With r²SCAN, we obtain for CuAl2(P2O7)2 in P21/c a hole mass (along b) of 5.6 m_e and a hole mass (along a) of 7.3 m_e.